According to r²SCAN+U, NaNiCo2O6 (space group C2/m) has a maximum atomic magnetic moment μ_max of 0.96 μ_B, a volume magnetization μ0M of 0.00 T and an energy advantage of parallel spin alignment over the best alternative arrangement of -27 meV per magnetic atom.

According to DFT (r2SCAN), Sr2CuNiO4 (space group P42/mcm) has a magnetic moment of 0.00 μB per atom.